When an O atom (bonded to 2 In and 1 Ga at 1.91 to 2.07 Å) in amorphous form of InGaZnO4 (non-defective cell, melt-quench realization 5) is calculated with LAK on r2SCAN geometries (remark: such values missed their lab check; a learned potential made the glass), the nuclear quadrupole coupling constant C_Q of ¹⁷O is 5.80 MHz.